Computed values

| compound | symmetry | case | method | remark | lowest optical-branch frequency at the BZ center (negative for an imaginary mode) [cm⁻¹] |
|---|---|---|---|---|---|
| rhombohedral Cd3Hg2S3Se2 | R3m | -1.5% (0001) biaxial strain, out-of-plane dimension fixed | Stillinger-Weber (force field) | - | 35.39 |
| Ni3Sb | Pm-3m | - | PBE | - | 140.1 |
| MoS2 | - | sheet, -1.6% uniaxial strain in its plane, at right angles to a shortest lattice vector | non-SCC DFTB+LJ (tight binding) | - | 477.6 |
| tetragonal BaGe2O6Pb | P4/mmm | - | MACE-MPA-0 (machine-learned potential) | - | 36.47 |
| tetragonal ordered Sn0.75Ge0.25 | P-4m2 | ε_biax = -1.6% in the (001) plane | PBE | - | 41.05 |
| orthorhombic CuNi4Y | Cmmm | - | PBE | - | 88.84 |
| tetragonal Ge2Pt2Th | I4/mmm | - | PET-OMat-S (machine-learned potential) | - | -53.18 |
| In2AlGaN3As | Cm | - | PBEsol | - | 52.26 |
| tetragonal indium(I) selenide (In2Se) | I4/mmm | - | r2SCAN | doubtful: it relaxed to a cell whose proportions differ from the given one's by over 8% | 39.86 |
| trigonal ordered HgS0.5Te0.5 | P3m1 | - | PBEsol | - | 15.78 |
| PbCdSe2 | Cm | - | PET-OMAD-S (machine-learned potential) | - | 37.97 |
| orthorhombic CoFeNi2 | Pmm2 | - | MEAM (force field) | - | 146.0 |